DFT results

According to HSE, Y₃As₂Bi in P3̄m1, No. 164 has a computed band gap of 0.00 eV. At the HSE level, Sn₄GeTe₅ in I4/mmm, No. 139 shows a computed band gap of 0.28 eV. At the DD-r2SCANH level, Ag₃ClI₂ in Imm2, No. 44 shows a computed band gap of 2.91 eV. At the LDA level, Cd₂SnPbPAs₃ in P1, No. 1 shows a computed band gap of 0.00 eV. According to HSE12+SOC, W₄C₃ in R3̄m, No. 166 has a computed band gap of 0.00 eV. At the HSE12 level, Zn2Si2PSb2As in P1 (P1 order with 50% unlike pairs) shows a computed band gap of 1.20 eV. According to HSEsol, BaRuPF in P4/nmm, No. 129 has a computed band gap of 0.00 eV. According to HSE, Lu2NbVO8 in I-4m2 has a computed band gap of 5.04 eV. At the HSE level, CeTi2B2 in I4/mmm shows a computed band gap of 0.00 eV. According to HSE, Ag₄Bi in C2/m, No. 12 has a computed band gap of 0.00 eV. At the GGA-PBEsol level, Ta₃NbSi₂ in Cmcm, No. 63 shows a computed band gap of 0.00 eV. At the HSE level, Sr₂CuCrO₃S in Pmmn, No. 59 (magnetic moments in a 90° spiral) shows a computed band gap of 2.89 eV. At the LDA level, TaNb₃Fe₈ in R3m, No. 160 (FM) shows a computed band gap of 0.00 eV. According to HSE, Al₂GaP₂As in I4mm, No. 107 (ε_biax = +1.5% in the (110) plane, all other strains zero) has a computed band gap of 0.00 eV. At the HSE level, Mg₂Pt₄B in Cmmm, No. 65 (under biaxial strain of -3% in the (001) plane) shows a computed band gap of 0.00 eV. According to GGA-PBEsol, Na₂CoNiO₄ in C2/m, No. 12 (shear strain of +5.4% between the [100] and [010] directions) has a computed band gap of 0.00 eV. According to r²SCAN, Ag₆AsPO₈ in R3, No. 146 (under biaxial strain of -3% in the (101̄0) plane) (remark: doubtful: the cells may differ in a second way, such as a distortion that only some of them made, so their differences needn't come from the stated change) has a computed band gap of 0.50 eV. At the HSE06+D3 level, Y2H2FBr3 in P3m1 shows a computed band gap of 4.77 eV. At the HSE level, Sr₂Ni₆Sn in C2/m, No. 12 (uniaxial strain ε = +1% along [100]) shows a computed band gap of 0.00 eV. At the HSE level, BaSrCa₂As₂O in I4mm, No. 107 shows a computed band gap of 1.47 eV. According to HSE, CrNb3C2N2 in P3m1 has a computed band gap of 0.00 eV. According to HSE, Fe3GaAl2 in P4/mmm has a computed band gap of 0.00 eV. According to optB86b-vdW, Sr2Ca3Ni2 in C2/m has a computed band gap of 0.00 eV. At the GLLB-SC level, Ga₆PAs₅ in Cm, No. 8 (under biaxial strain of -2% in the (010) plane) shows a computed band gap of 1.40 eV.